Crystal & System & Theory & Remark & Solution energy relative to hexagonal La$_{2}$O$_{3}$, H$_{2}$O and monoclinic HfO$_{2}$ [eV per La] \\
\hline
unsupported 6-cation-layer HfO$_{2}$ (001) slab cleaved from the antipolar Pbca phase & (hkl) on the 10.0 × 5.2 × 5.0 Å cell, no adsorbates, 1 La replacing Hf plus 1 H interstitial per 52 Å² in-plane cell, dopants in the outermost cation plane & one-shot HSE06 on r²SCAN+rVV10 orbitals and geometries & not checked against measurements & -2.174 \\